Formula  Space group  Case  Method  Remark  Result
Co8Ga  I4/mmm  -  GGA-PBEsol  -  net magnetic moment μ 1.29 Bohr magnetons per atom
Ir5Cr  -  slab model of the (10-10) surface, ~12 Å slab cut parallel to {11-20} of the hexagonal parent structure, with Rh occupying the outermost Ir sites  HSE  -  calculated bandgap energy 0.00 eV
(100)-oriented monoclinic VZn2O4 surface  C2/m, No. 12  5.1 Å thick layer  HSE  -  calculated bandgap energy 3.10 eV
triclinic WCuO4  -  point defect Bi_{W}, 1 of 4 replaced  r²SCAN  not the ground state  total spin moment per cell 5 Bohr magnetons; maximum atom-resolved spin moment 0.901 Bohr magnetons
GaV2C MAX phase  -  -  GAM  -  density of states N(E) averaged over approximately EF ± 0.4 eV 0.561 states/eV per atom
tetragonal Au3Hf2  I4/mmm, No. 139  -  HSE  -  calculated bandgap energy 0.00 eV
rhombohedral ZrScP2  R-3m, No. 166  neutral point defect N_{i}, 52-atom cell, chemical potentials of the pure elements  mBEEF  doubtful: it includes the strain energy of another functional's geometry  energy of formation 1.03 eV
Ca5Au4Ge  P4/mmm  (101) surface, 10.4 Å film  r²SCAN+SOC  -  E_vac − EF 3.33 eV
triclinic Ba4Si2Te5S3  P1, No. 1  -  HSE  doubtful: it includes the strain energy of another functional's geometry  energy relative to the composition-weighted average of Ba2SiS4 and Ba2SiTe4 in their Ama2 forms -18.00 meV/atom
CuCr2O4  Fd-3m  neutral H interstitial, 28-atom cell, from the pure elements  GGA-PBEsol  -  energy of formation 0.15 eV
CdI2-type ZrTe2  -  point defect Sr_{Zr}, 1 of 9 replaced  r²SCAN+rVV10  doubtful  density of states N(E) averaged over approximately EF ± 0.4 eV 0.272 states/eV per atom
monoclinic Zr5Hf2C3N4  Cm, No. 8  -  HISS  -  density of states N(E) averaged over approximately EF ± 0.4 eV 0.173 states/eV per atom